compound & theory & remark & ΔE$_{f}$ [eV atom⁻¹] \\
\hline
Janus SSeSn & r2SCAN+D3(BJ) & doubtful: it includes the strain energy of another functional's geometry & -0.49 \\